Computed values

With PET-OMAD-S (machine-learned potential), we obtain for Sc6AlGa3N10 [Amm2] a transverse speed of sound in a polycrystal of 5.464 km/s and an elastic Debye temperature of 821.6 K.

With LDA, we obtain for an ordered Hf0.5Ti0.5Si2(001) slab [C2/m] (d_slab = 12.8 Å) a density of states within about 0.2 eV of the Fermi level of 0.330 states/eV per atom.

Calculations on a neutral S antisite on the Se site (SSe) in ordered GaSe0.5S0.5 [P-6m2] (32-atom host supercell, chemical potentials taken from the elemental phases) with PBE+D3(BJ) yield a formation energy of -0.38 eV.

With MEAM (force field), we obtain for CoNi2 [P-3m1] an elastic constant C44 of 81.24 GPa, a Poisson's ratio (Hill average) of 0.307, a longitudinal speed of sound in a polycrystal of 6.118 km/s, a transverse speed of sound in a polycrystal of 3.228 km/s and an elastic Debye temperature of 483.5 K.